Simulation summary

Task: estimate the r2SCAN meta-GGA result for the bound He–vacancy pair, with the vacancy on the Ni site, in cubic Ni$_3$Si (Pm-3m, No. 221) (He coordinated by 8 Ni and 4 Si).
Answer: minimum He-Ni distance 2.45 angstrom, minimum He-Si distance 2.51 angstrom and d(He–V_Ni) with the vacancy at the nearest ideal Ni site 0.00 angstrom